{"compound": "pyrargyrite Ag3SbS3", "system": "neutral antisite Ag on the Sb sublattice (Ag(Sb)), 28-atom simulation cell", "measured": "undoped Ag3SbS3 (pyrargyrite, R3c): band gap 1.8 eV", "method": "PBE+D3", "calculated widest DOS gap near the Fermi level EF [eV]": 0.833, "calculated gap between the highest occupied and lowest unoccupied levels [eV]": 0.000}
{"compound": "In3As2Sb", "space_group": "P1", "system": "Cd substituting for In (site 6 of 6), 1 in 12", "method": "r²SCAN", "substitutional energy [eV]": 0.77}
{"compound": "Sc3In2GaN6", "space_group": "P3m1, no. 156", "method": "GGA-PBEsol", "ΔHf [eV per atom]": -0.95}
{"compound": "wurtz-stannite Li2CdSnS4", "system": "Se incorporated on the S sublattice (Se(S)) (site 2 of 3), 1-in-16 replacement", "method": "SevenNet-l3i5+D3(BJ) (machine-learned potential)", "substitutional energy [eV]": 0.38}